First-principles data

At the rev-vdW-DF2 level, F–H bond cleavage in adsorbed HF, leaving F* and H*, on NiSi2(111) with Si termination shows a length of the breaking F-H bond in the transition state of 1.17 Å, an imaginary frequency of the transition state (magnitude, rigid slab) of 856 cm-1, a Q_ads^TS (Bader, net) of -0.36 e and a ZPVE correction to the forward barrier height of -0.13 eV.